At the PBEsol level, ZnAlBO₄ [I4̄, no. 82] (+0.8% (001) biaxial strain) shows an ε(0) of 7.2.
At the r²SCAN level, BeCdZn₂S₄ [R3m, no. 160] (biaxially strained by +3% in the (0001) plane, cell otherwise fixed) shows an ε(0) of 10.0.
At the PBEsol level, TiOsTe [F4̄3m, no. 216] (remark: doubtful) shows an ε(0) of 31.1.
According to r²SCAN, RbMgInBr₆ [P312, no. 149] has an ε(0) of 6.1.
As measured, unstrained Sr2TiO4 (I4/mmm) has a static permittivity of 37 (ceramic, microwave frequency). At the r²SCAN level, K2NiF4-type Sr₂TiO₄ (applied [100]–[001] shear of +4.5%) shows an ε(0) of 59.5.
According to r²SCAN, CsSrH₂F [P4/mmm, no. 123] (external pressure of 1 GPa) has an ε(0) of 13.1.
At the PBEsol level, vacancy-ordered double perovskite Rb2TiCl6 [Fm-3m] shows an ε(0) of 8.0.
According to r²SCAN, Na₂Ag₃Br₅ [C2/m, no. 12] has an ε(0) of 9.7.
According to r²SCAN, calcium ferrite-type CaAl₂O₄ [Pnma, no. 62] has an ε(0) of 11.2.
At the LDA+U level, YLuVAsO₈ [I4̄m2, no. 119] shows an ε(0) of 10.4.
According to r2SCAN+D3(BJ), Li₅H₄F [R3̄m, no. 166] has an ε(0) of 11.0.
At the PBEsol level, LiTaF₆ [Fm3̄m, no. 225] (with the lattice vectors of LiVF₆) shows an ε(0) of 5.2.
According to PBEsol, Au2MgSiS4 [Pmn21] has an ε(0) of 12.2.
At the r2SCAN+D3(BJ)-ATM level, CdMgS2 [Pmn21] (+2.4% uniaxial strain along [001]) shows an ε(0) of 7.4.
At the PBEsol level, HfAuGa [F4̄3m, no. 216] (remark: doubtful) shows an ε(0) of 23.1.
At the PBEsol level, Ba3Hf2O7 [I4/mmm] (+0.75% biaxial strain in the (100) plane) shows an ε(0) of 38.8.
At the r2SCAN+D3(BJ) level, 3R-AgAlO₂ shows an ε(0) of 10.0.
At the r²SCAN level, YInGe₂O₇ [C2, no. 5] (-2% (001) biaxial strain) shows an ε(0) of 11.7.
According to r²SCAN, Cd₂Mg₂STeSe₂ [Amm2, no. 38] has an ε(0) of 8.4.
At the PBEsol level, MgPbTi₂O₆ [Pmm2, no. 25] shows an ε(0) of 23.4.
At the r²SCAN level, NaLuPo₂ [R3̄m, no. 166] (uniaxial strain ∥ [112̄0]: +1.6%) shows an ε(0) of 15.8.
At the r²SCAN level, SrAg₂Te₂ [P3̄m1, no. 164] shows an ε(0) of 13.1.
According to r²SCAN, YInSc₂Al₂N₆ [Cm, no. 8] (applied [001]–[010] shear of +3%) has an ε(0) of 43.3.
According to PBEsol+D3(BJ)-ATM, CaCdAsH [P6₃mc, no. 186] has an ε(0) of 15.5.
According to PBEsol, CuInSiSe₄ [I4̄, no. 82] (remark: doubtful) has an ε(0) of 11.7.
At the PBEsol level, Ra₂LuBiO₆ [Fm3̄m, no. 225] shows an ε(0) of 26.9.
According to r²SCAN, Cs₂RbMg₃H₉ [R3̄m, no. 166] has an ε(0) of 7.9.
According to r²SCAN, CaPdF6 [Fm-3m] (+3% biaxial strain in the (111) plane, other dimensions held) has an ε(0) of 5.2.
Experiment gives CuAlS2 (I-42d) a static permittivity of 7. According to r2SCAN+D3(BJ)-ATM, CuAlS2 [P63/mmc] has an ε(0) of 9.2.
At the r²SCAN level, RbMgH2F [P4/mmm] (+1.5% uniaxial strain along [110]) shows an ε(0) of 8.3.
At the PBEsol level, Zn₂Cd₃Te₅ [I4̄m2, no. 119] (remark: doubtful) shows an ε(0) of 11.9.
According to PBEsol, Cs2Cd2F4BrCl [I4mm] has an ε(0) of 5.9.